Calculated properties

At the PBE0-D3(BJ)/SMD//B3LYP-D4 level, the step [B(OH)4]⁻ + HF → [BF(OH)3]⁻ + H2O in aqueous medium (undissociated molecules at 1 mol/L in pure water, no explicit solvent) (remark: ωB97M-V favors borates' fluorination far too much, to judge by measurements; the continuum hydrates HF too weakly) shows a Gibbs energy of reaction at 25 °C of -55.5 kJ/mol.